With transition-state theory on ωB97M-V//r²SCAN+rVV10, we obtain for RuO4 adsorbed on α-cristobalite SiO2(101) with 4.9 NH2 per nm² (1.63 nm² cell, gas at 10 Pa) (remark: not checked against measurements; the slab has a lower form; the surface is metastable, as it has a lower form) a log10 of the equilibrium fractional coverage by the intact molecule at 250 °C, ignoring reactions of -8.8. With transition-state theory on HSE06-D3(BJ)//r²SCAN+rVV10, we obtain for SiH2I2 adsorbed on amorphous Si3N4 with 4.3 NH2 and 4.3 NH per nm² (1.16 nm² cell, gas at 10 Pa) (remark: not checked against measurements; one patch of a glass that a learned potential made; the adsorbed molecule has a nearly broken bond; the slab has a lower form) a log10 of the equilibrium fractional coverage by the intact molecule at 250 °C, ignoring reactions of -1.9.